With HSE06 on r2SCAN+rVV10 geometries, we obtain for w-AlN:Lu with Lu at 50% of cation sites (stress-free, one quasi-random Al24Lu24N48 cell, uniform polarization reversal through the layered hexagonal structure) a calculated band gap E_g (at the transition state) of 2.17 eV.
Calculations on a free-standing (110) film of 4 cation layers cut from tetragonal (P42/nmc) Hf0.5Zr0.5O2 (indexed on a 3.6 × 3.6 × 5.2 Å cell, Hf and Zr in alternate planes, bare, held to its symmetry) with LDA on r2SCAN+rVV10 geometries (remark: not checked against measurements) yield an E_rel of the parent crystal (reference: bulk monoclinic P21/c) of 84.7 meV per cation.
Calculations on the reaction [C2H3O2]* + MoO2Cl2 → Cl* + [C2H3O2]MoO2Cl* at a full inhibitor layer of acetic acid (bound by AcOH + OH* → C2H3O2* + H2O; 3.9 per nm²), less one molecule per cell, on amorphous Ta₂O₅ with 4.7 OH/nm² (1.27 nm² cell, gas at 10 Pa) with transition-state theory on ωB97M-V//r2SCAN+rVV10 (remark: not checked against measurements; in the adsorbed product the ligand only bridges to the surface; one patch of a glass that a learned potential made; the product can fall back, so it assumes a further step that takes 1 s; the slab has a lower form; with estimated vibrations) yield a log10(net TOF / s⁻¹) at 250 °C, without competing reactions of -4.6, a log10(net TOF / s⁻¹) at 400 °C, without competing reactions of -4.6 and a log10(net TOF / s⁻¹) at 550 °C, without competing reactions of -6.3.
Calculations on a Ga_In center in bixbyite indium oxide [Ia-3] (S6-symmetric In site, charge +2, no free-carrier scattering, 1e20 defects/cm³) with PBEsol (partly with r2SCAN force constants) + T-matrix and Boltzmann transport (remark: the same calculation in r2SCAN missed its lab check on dopants that give free carriers; rough, as an atom is too loosely held to be harmonic) yield a lattice thermal conductivity at 300 K with defect scattering from the mass difference only of 12.6 W/(m·K).
With harmonic transition-state theory on RPBE//rev-vdW-DF2, we obtain for the elementary step SiHF₂* + * → SiF₂* + H* on NiSi₂(111) with Si termination a log10 of the forward rate constant in s⁻¹ at 200 °C of 2.7, a log10 of the forward rate constant in s⁻¹ at 300 °C of 4.4, a log10 of the forward rate constant in s⁻¹ at 400 °C of 5.5 and a log10 of the reverse rate constant in s⁻¹ at 300 °C, per site at unit coverages of 6.6.
With optB88-vdW//rev-vdW-DF2, we obtain for the elementary step SiHOCH₃* + * → SiOCH₃* + H* on TaSi₂(10-12) with Si termination (remark: not checked against measurements; the surface itself rearranges) an energy of reaction with all species adsorbed separately of -0.06 eV.
With optB88-vdW//rev-vdW-DF2, we obtain for the decomposition of surface-bound CH₂COH to surface-bound CHCOH and hydrogen adatom on Rh(111) (remark: the same calculation in rev-vdW-DF2 missed its lab check) an energy barrier for the surface reaction from the adsorbed initial state of 0.35 eV.
Calculations on an O atom (bonded to 2 Ga at 1.85 to 1.89 Å and 1 Zn at 2.07 Å; 1.0 Å into the amorphous InGa3Zn2O8 from the interface) in a stack of amorphous InGa₃Zn₂O₈ with an amorphous Al₂O₃ overlayer with r2SCAN ΔSCF on HSE06 geometries (remark: atoms' shifts narrowly missed their lab check; one small model of the interface) yield an O 1s core-electron binding energy shift (ΔCEBE), with the a-InGa₃Zn₂O₈ interior average set to zero of -0.18 eV.
Calculations on lanthanum-doped ZrO₂ in the polar Pca2_1 phase, La on 6.25% of cation sites with compensating V_O on 1.56% of O sites ((001) film at 0% biaxial strain, one quasi-random Zr30La2O63 cell, single domain, axis 1 the long one and 3 along the polarization as counted from fluorite) with LDA (remark: not checked against measurements) yield a substrate-clamped piezoelectric constant d33,f in the out-of-plane direction of -5.29 pm/V.
With rev-vdW-DF2, we obtain for HCl adsorbed on Ni/Si-terminated NiSi(111) precovered with 10.4 O per nm² (1.16 nm² cell) (remark: this method missed its lab check on clean surfaces; the surface itself rearranges; the layer rearranges into a lower form than its reference; the layer has a lower arrangement that the search missed; the search may have missed a lower arrangement of the layer; may include a further rebuilding of the surface; it binds differently on the clean surface) a ΔE_ads relative to the clean surface (positive = weaker adsorption) of -0.04 eV.
Calculations on a V_O center in anatase titanium dioxide (in its lowest form at each charge) with HSE06 (remark: not checked against measurements) yield an E_form(ε = -1%) − E_form(ε = 0), uniaxial σ ∥ [100], q = +2, E_F = E_V, lowest-energy orientation of -72 meV.
With DD-PBE0, we obtain for N on O's site in amorphous Ga-Zn oxide (Ga:Zn = 1:2) (at an O site originally bonded to Zn at 1.95 Å, Zn at 1.97 Å, Zn at 2.00 Å, Zn at 2.02 Å) (remark: a learned potential made the glass; not checked against measurements, and a related check on crystals missed; a single hole may be bound too weakly; one site in one model) an effective electron correlation energy (U) of 0.71 eV.
With ωB97X-D3(BJ), we obtain for gaseous RuF(CO) (name: carbonylfluororuthenium) a distance between Ru and F of 1.943 Å, a distance between Ru and C of 1.907 Å and a bond angle ∠(C–Ru–F) of 180 °.
Calculations on the reaction CN* → C* + N* on Si-terminated PtSi(011) (axes b < a < c) with optB88-vdW//rev-vdW-DF2 (remark: the same calculation in rev-vdW-DF2 missed its lab check; the surface itself rearranges; a much lower path may exist) yield an energy barrier for the surface reaction from the adsorbed initial state of 3.58 eV.
With r2SCAN+rVV10 with HSE06 band edges, we obtain for a Ba_W center in 2H-tungsten disulfide (in the growth that favours it most, with chemical potentials relative to the elements of -4.69 eV for Ba and -2.36 eV for W) (remark: not converged with the cell's size; not checked against measurements) an E_form at the VBM (q = +1) of 7.95 eV, an E_form at the VBM (q = 0) of 7.99 eV, an E_form at the VBM (q = -1) of 8.44 eV, an E_form at the VBM (q = -2) of 9.64 eV and a formation energy with the Fermi level at midgap of 7.65 eV.
Calculations on a slab model of the tetragonal HfO₂ (001) surface (P42/nmc, free-standing, 6 cation layers) (indexed on a 3.6 × 3.6 × 5.2 Å cell, with 1 NH3 taken up on each face per 25 Å² cell) with PBEsol on r2SCAN+rVV10 geometries (remark: not checked against measurements; the film left that phase as it relaxed, and what it became depends on the search) yield a slab energy in excess of the bulk crystal and free NH₃ at 0 K, divided by the total area of both surfaces of 0.406 J/m², an excess energy over the bulk monoclinic (P21/c) polymorph and free NH₃ molecules at 0 K of 242.1 meV per cation and a ΔE_ads per NH₃ vs. the bare slab (exothermic if negative) of -1.647 eV.
Calculations on Zn on Ge's site at the 90° Shockley partial in Ge [Fd-3m] (Burgers vector 1/6⟨112⟩, line along ⟨110⟩, glide plane (111), core structure: glide set, with the double-period reconstruction, one defect per 16.1 Å of line) with r²SCAN (remark: this method missed its lab check in Si) yield a dislocation binding energy of the defect with charge -2, positive if attractive of 0.49 eV.
With GGA-PBEsol, we obtain for wurtzite Al0.75Sc0.25N with In on 12.5% of the cation sites (stress-free, one quasi-random Al30Sc12In6N48 cell, lowest unconstrained path found for polarization reversal in 48 formula units) (remark: not checked against measurements) a ferroelectric switching energy barrier of 76.4 meV per formula unit.
With r2SCAN+rVV10, we obtain for W dopant on the Hf site at the 180° (010) domain wall in orthorhombic Pca2_1 HfO₂ (with the tetragonal pattern reversed and the polar layers in register, which is locally Pbca, charge +2, defect at (0, 0, 0) of the non-polar parent's cell, one defect per 53 Å² of wall) a min. W bond length (most stable DW site) of 1.83 Å, a W Bader charge at the energetically favored wall site of 3.16 e, a min. W bond length (preferred domain) of 1.83 Å and a Q_B(W), lower-energy domain of 3.16 e.
With r²SCAN, we obtain for glide on (10-10) with slip vector 1/3[-12-10] in hexagonal magnesium (Mg) [P6₃/mmc] (remark: not checked against measurements) an unstable stacking-fault energy, relaxed only along the normal of 238 mJ/m², a normalized displacement at the GSFE curve maximum, with atoms relaxed only normal to the fault plane of 0.5 and a τ_max (relaxed only along the normal) of 2.51 GPa.
Calculations on gaseous ReBr3 (name: rhenium tribromide) with PBE0-D3(BJ)//ωB97X-D3(BJ) yield a ΔE(quintet → triplet) excluding zero-point energy of 0.45 eV.
Calculations on the etch step *Al + *NH2 + HF(g) + H2O(g) → *Al-F + H2O(g) + NH3(g) (HF turning NH2 into NH3, with H2O as the proton's relay) on slab of AlN(10-10) with one NH₂ adsorbed at each top-layer Al site and one H at each top-layer N site (0.93 nm² cell) with r2SCAN+rVV10 yield a slab HOMO energy vs. vacuum before the reaction step of -5.28 eV, an E_LUMO − E_vac of the slab before reaction of -1.13 eV, a highest occupied energy level of the slab relative to vacuum after the reaction step and removal of any gaseous product of -5.55 eV and a lowest unoccupied eigenvalue of the reacted slab, referenced to the vacuum level, with no gas-phase products present of -1.38 eV.
With DD-PBE0, we obtain for fluorine substituting for oxygen in amorphous indium zinc oxide with In:Zn = 2:1 (mean over sites, Fermi level at the conduction band minimum, against ½F2 and ½O2) (remark: a learned potential made the glass; not checked against measurements; some sites trap no further electrons) an energy of formation for charge state +1 of -1.31 eV.
Calculations on the reactant complex of the gas-phase abstraction Ru(EtCp)2 + H → Ru(cyclo[C(CH2CH2)CHCHCHCH])(EtCp) + H2 (doublet) with ωB97X-D3(BJ) yield a scissile C–H bond distance of 1.10 Å, a Mayer bond order (MBO) of the C–H bond cleaved during the reaction of 0.97, an interatomic distance for the H-H bond made in the reaction of 4.57 Å and a MBO(H–H) for the bond made in the reaction of 0.00.